Calculated properties

Q: What does r2SCAN give for ordered Cd₀.₈Zn₀.₂S in R3m, rhombohedral?
A: The ion-clamped dielectric constant is 5.51, the lowest optical phonon frequency ω_opt(Γ) is 29 1/cm and the maximum phonon frequency ω_max is 329 1/cm.

Q: What does B3LYP give for AlNaSe₂ in I4/mcm, tetragonal?
A: The ion-clamped dielectric constant is 4.72, the lowest optical phonon frequency ω_opt(Γ) is -28 1/cm and the wavenumber of the highest vibrational mode at the Brillouin zone center with TO–LO splitting is 405 1/cm.

Q: What does r2SCAN give for VInO₄-V?
A: The ion-clamped dielectric constant is 6.14, the frequency of the lowest-lying optical mode is 93 1/cm, the wavenumber of the highest vibrational mode at the Brillouin zone center with TO–LO splitting is 864 1/cm, the largest principal refractive index is 2.56 and the maximum principal value of the vanadium Born effective charge tensor is 6.72 e.

Task: estimate the r2SCAN0 result for Na2O2 in P-62m.
Answer: ion-clamped dielectric constant 2.23, lowest optical phonon frequency ω_opt(Γ) 166 1/cm and wavenumber of the highest vibrational mode at the Brillouin zone center with TO–LO splitting 944 1/cm

Task: estimate the HSEsol result for BeZnO₂ in Pna2₁, orthorhombic.
Answer: ion-clamped dielectric constant 3.39, lowest optical phonon frequency ω_opt(Γ) 131 1/cm and wavenumber of the highest vibrational mode at the Brillouin zone center with TO–LO splitting 941 1/cm

Q: What does r2SCANh give for HoKO₂ in R3̄m, rhombohedral?
A: The ion-clamped dielectric constant is 3.24, the lowest optical phonon frequency ω_opt(Γ) is 103 1/cm and the wavenumber of the highest vibrational mode at the Brillouin zone center with TO–LO splitting is 534 1/cm.

Experiment gives ZrO2 (phase not stated) an electronic permittivity of 4.8 (refractive index squared).
Task: estimate the r2SCANh result for monoclinic ZrO₂.
Answer: ion-clamped dielectric constant 4.61, lowest optical phonon frequency ω_opt(Γ) 102 1/cm and wavenumber of the highest vibrational mode at the Brillouin zone center with TO–LO splitting 818 1/cm

Task: estimate the PBEsol+U, on the structure from r2SCAN+U result for Mn₃Co₂O₈ in Pmn2₁, orthorhombic.
Answer: ion-clamped dielectric constant 8.34

Q: What does HSEsol give for ZnMgSi₂P₄ in I4̄, tetragonal?
A: The ion-clamped dielectric constant is 8.30, the lowest optical phonon frequency ω_opt(Γ) is 110 1/cm and the wavenumber of the highest vibrational mode at the Brillouin zone center with TO–LO splitting is 531 1/cm.

Task: estimate the r2SCANh result for TaTiGaO₆ in P4₂nm, tetragonal.
Answer: ion-clamped dielectric constant 5.08, lowest optical phonon frequency ω_opt(Γ) -17 1/cm and wavenumber of the highest vibrational mode at the Brillouin zone center with TO–LO splitting 865 1/cm

Q: What does r2SCAN give for Ag₂BaSiS₄ in I222, orthorhombic?
A: The ion-clamped dielectric constant is 5.74.

Task: estimate the HSE06, on the structure from r2SCAN+U result for Ti₃Mn₂O₈ in C2/m, monoclinic.
Answer: ion-clamped dielectric constant 4.71